DFT results

r2SCAN+U+rVV10 run on Cl6 Fe1 Mo1 [P-31m] finished: maximum on-site magnetic moment = 4.01 Bohr magnetons, saturation magnetization = 0.00 T, FM stabilisation energy against the most favourable competing order = -104 meV per magnetic atom
r2SCAN run on Au1 Cu4 Ni2 Pd5 [Pmma] (remark: the magnetic order is undecided) finished: net magnetic moment μ = 0.00 μB/atom
r2SCAN run on B16 Cr3 Ta4 V13 [I4/m] finished: G = 221.8 GPa, tensile modulus = 521 GPa
r2SCAN run on Ga3 Ge1 Y1 [C2/m] finished: mass per unit volume = 6.28 g/cc, energy relative to the most stable decomposition products = 61 meV atom⁻¹, crystal binding energy relative to isolated atoms = 3.71 eV/atom, electronic density of states at the Fermi level N(EF) = 0.22 per eV per atom